Simulation summary

crystal & space group & functional & remark & ΔE relative to the NiAs-type structure [meV atom⁻¹] \\
\hline
cubic cadmium(II) selenide & F-43m & MACE-MPA-0 (machine-learned potential) & doubtful: it includes the strain energy of another functional's geometry & -175.9 \\